First-principles data

TlCuAlF6 [C2, No. 5]
functional: r²SCAN+U
depth of the other spin channel's band edge below the valence band maximum: 0.05 eV
absolute difference between majority- and minority-spin CBM energies: 2.81 eV

La3AlTiSe7 [P63, No. 173]
functional: r²SCAN+rVV10
depth of the other spin channel's band edge below the valence band maximum: 1.36 eV
absolute difference between majority- and minority-spin CBM energies: 0.36 eV

RbPd(SO4)2 [P-1, No. 2]
functional: DFT (r2SCAN)
depth of the other spin channel's band edge below the valence band maximum: 0.07 eV
absolute difference between majority- and minority-spin CBM energies: 2.18 eV

CaNi2(VO)2(PO4)4 [Pmc21, No. 26]
functional: r²SCAN+U
depth of the other spin channel's band edge below the valence band maximum: 0.16 eV
absolute difference between majority- and minority-spin CBM energies: 0.12 eV

AgRhF6 [P21/c]
functional: DFT (r2SCAN)
depth of the other spin channel's band edge below the valence band maximum: 0.32 eV
absolute difference between majority- and minority-spin CBM energies: 2.05 eV

AcFePuO6 [P312, No. 149]
functional: r²SCAN+U
depth of the other spin channel's band edge below the valence band maximum: 0.73 eV
absolute difference between majority- and minority-spin CBM energies: 0.68 eV

Cr3SeI4Cl3 [P3m1]
functional: r²SCAN+U+rVV10
depth of the other spin channel's band edge below the valence band maximum: 0.10 eV
absolute difference between majority- and minority-spin CBM energies: 1.32 eV

C20H28N8Na2NiO6 [P-1, No. 2]
functional: r²SCAN+rVV10
depth of the other spin channel's band edge below the valence band maximum: 0.21 eV
absolute difference between majority- and minority-spin CBM energies: 0.02 eV

Cd2FePuO6 [R-3, No. 148]
functional: r²SCAN+U
depth of the other spin channel's band edge below the valence band maximum: 0.64 eV
absolute difference between majority- and minority-spin CBM energies: 0.59 eV

Sb2(PO4)3 [R-3, No. 148]
functional: DFT (r2SCAN)
depth of the other spin channel's band edge below the valence band maximum: 2.55 eV
absolute difference between majority- and minority-spin CBM energies: 1.78 eV

PbCuPdF6 [C2, No. 5]
functional: r²SCAN+U
depth of the other spin channel's band edge below the valence band maximum: 0.01 eV
absolute difference between majority- and minority-spin CBM energies: 0.31 eV

HgRuF6 [P-1, No. 2]
functional: DFT (r2SCAN)
depth of the other spin channel's band edge below the valence band maximum: 0.70 eV
absolute difference between majority- and minority-spin CBM energies: 0.97 eV

LiMn2SnO6 [P1, No. 1]
functional: r²SCAN+U
depth of the other spin channel's band edge below the valence band maximum: 1.48 eV
absolute difference between majority- and minority-spin CBM energies: 2.06 eV

AlMo4Se8 [F-43m, No. 216]
functional: DFT (r2SCAN)
depth of the other spin channel's band edge below the valence band maximum: 0.14 eV
absolute difference between majority- and minority-spin CBM energies: 0.80 eV

LaCr(PO4)2 [P-3, No. 147]
functional: r²SCAN+U
depth of the other spin channel's band edge below the valence band maximum: 0.84 eV
absolute difference between majority- and minority-spin CBM energies: 0.31 eV

ZnVO3 [P-1, No. 2]
functional: r²SCAN+U
depth of the other spin channel's band edge below the valence band maximum: 1.87 eV
absolute difference between majority- and minority-spin CBM energies: 0.62 eV

Mn3(AsO4)2 [P21/c]
functional: r²SCAN+U
depth of the other spin channel's band edge below the valence band maximum: 0.40 eV
absolute difference between majority- and minority-spin CBM energies: 0.22 eV

Sr3GdRhO6 [R-3c, No. 167]
functional: DFT (r2SCAN)
depth of the other spin channel's band edge below the valence band maximum: 0.04 eV
absolute difference between majority- and minority-spin CBM energies: 0.01 eV

Na2AgCrCl6 [P21/c, No. 14]
functional: r²SCAN+U
depth of the other spin channel's band edge below the valence band maximum: 0.02 eV
absolute difference between majority- and minority-spin CBM energies: 1.21 eV

BaBeUS4 [P21/m, No. 11]
functional: DFT (r2SCAN)
depth of the other spin channel's band edge below the valence band maximum: 0.31 eV
absolute difference between majority- and minority-spin CBM energies: 0.76 eV

RbCuMnCl5 [C2/c, No. 15]
functional: r²SCAN+U+rVV10
depth of the other spin channel's band edge below the valence band maximum: 0.82 eV
absolute difference between majority- and minority-spin CBM energies: 3.53 eV

NaAg(CO3)2 [R-3, No. 148]
functional: DFT (r2SCAN)
depth of the other spin channel's band edge below the valence band maximum: 0.14 eV
absolute difference between majority- and minority-spin CBM energies: 4.90 eV

BaCuNpSe3 [P21/m]
functional: r²SCAN+rVV10
depth of the other spin channel's band edge below the valence band maximum: 1.05 eV
absolute difference between majority- and minority-spin CBM energies: 0.33 eV

CrVO4 [Pmn21, No. 31]
functional: r²SCAN+U
depth of the other spin channel's band edge below the valence band maximum: 1.03 eV
absolute difference between majority- and minority-spin CBM energies: 0.22 eV

MgFeSi4O10 [P4/ncc, No. 130]
functional: r²SCAN+U
depth of the other spin channel's band edge below the valence band maximum: 0.42 eV
absolute difference between majority- and minority-spin CBM energies: 0.05 eV

Ca3Mn5Cl16 [Cm, No. 8]
functional: r²SCAN+U+rVV10
depth of the other spin channel's band edge below the valence band maximum: 0.10 eV
absolute difference between majority- and minority-spin CBM energies: 0.13 eV

Fe6Ti4O15 [P-1]
functional: r²SCAN+U
depth of the other spin channel's band edge below the valence band maximum: 1.08 eV
absolute difference between majority- and minority-spin CBM energies: 0.61 eV

PdTcF6 [R-3, No. 148]
functional: DFT (r2SCAN)
depth of the other spin channel's band edge below the valence band maximum: 0.60 eV
absolute difference between majority- and minority-spin CBM energies: 0.83 eV

PuH2I3 [P-1]
functional: r²SCAN+rVV10
depth of the other spin channel's band edge below the valence band maximum: 0.77 eV
absolute difference between majority- and minority-spin CBM energies: 1.62 eV

Ba2Ni7F18 [P-1, No. 2]
functional: r²SCAN+U
depth of the other spin channel's band edge below the valence band maximum: 0.06 eV
absolute difference between majority- and minority-spin CBM energies: 0.27 eV

C16H16CuN4O8 [P-1, No. 2]
functional: r²SCAN+rVV10
depth of the other spin channel's band edge below the valence band maximum: 0.00 eV
absolute difference between majority- and minority-spin CBM energies: 0.38 eV

MgCo2SbO6 [R3, No. 146]
functional: r²SCAN+U
depth of the other spin channel's band edge below the valence band maximum: 0.13 eV
absolute difference between majority- and minority-spin CBM energies: 0.11 eV